hydrogen-terminated silicon (100)-(2×1) with one hydrogen atom at each end of every dimer, band of the symmetric Mo-O stretch of O bonded to Mo (one mode per cell) at the reacting site after the step Si-H* + MoO2Cl2 → Si-MoO2Cl* + HCl, computational cell 1.2 nm² in area by r²SCAN+rVV10 (remark: the product may have lower forms) → harmonic wavenumber 1009 cm-1, harmonic wavenumber with D in place of H 1009 cm-1
(0001)-oriented β-Si3N4 with 6.0 NH2 and 6.0 NH surface species per nm², band of the antisymmetric C-H stretch of CH3 bonded to N (the 2nd highest in wavenumber of 3 such; one mode per cell) at the reacting site after the step N-H* + HfCp(NMe2)3 → N-Hf(C5H5)(NMe2)2* + HNMe2, computational cell 1.5 nm² in area by PBEsol (remark: such values missed their lab check in r2SCAN+rVV10; the product may have lower forms) → harmonic wavenumber 2988 cm-1
hydroxylated (-111) surface of monoclinic HfO2 with 2.3 terminal OH/nm² and 2.3 bridging OH/nm², band of the antisymmetric Hf-O stretch of O bonded to two Hf (mixed with the antisymmetric Hf-O stretch of O bonded to three Hf; one mode per cell) at the reacting site after the step (O)2HfCl2* + H2O → (O)2HfCl(OH)* + HCl (earlier: HfCl4 binds at O-H and loses Cl as HCl, then the grafted group loses Cl as HCl to another O-H), computational cell 1.3 nm² in area by PBEsol (remark: such values missed their lab check in r2SCAN+rVV10; the product may have lower forms) → harmonic wavenumber 709 cm-1
low-cristobalite SiO2(101) (single-silanol coverage: 4.9 nm⁻²), band of the antisymmetric Si-O stretch of O bonded to two Si (one mode per cell) at the reacting site after the step O-SiH3* + H2O → O-SiH2(OH)* + H2 (earlier: SiH3(NiPr2) binds at O-H and loses NiPr2 as HNiPr2), computational cell 1.6 nm² in area by rev-vdW-DF2 (remark: such values missed their lab check in r2SCAN+rVV10; the product may have lower forms) → harmonic wavenumber 1132 cm-1
hexagonal gallium(III) nitride, interstitial H (H_i), charge -1, C3v symmetry, local vibrational mode: the 2nd highest of 2 by PBEsol at r²SCAN's lattice → harmonic wavenumber 1195 cm-1
alpha-Al2O3 (space group R-3c), C on Al's site next to C on Al's site, charge -4, C1 symmetry, local vibrational mode: the 2nd highest of 5, shared by the defect's C and C by PBEsol at r²SCAN's lattice (remark: its lab check passed, but had no case like this) → harmonic wavenumber 1371 cm-1